Simulation summary

We ran HSE06 on the (110) face of CuScSrTe3 [Cmcm] (8.0 Å thick) and found that its calculated band gap is 1.8 eV.
We ran r²SCAN on the (11-20) face of RhKF6 [R-3m] (3.8 Å thick) and found that its electron affinity is 7.7 eV.
When substitutional Sc (Sc_Pa) in Pa [I4/mmm] (1 out of 32) is calculated with r²SCAN, the substitution energy is 0.6 eV.
We ran LDA on Cu3PtY4 [Pmm2] and found that its calculated band gap is 0.0 eV.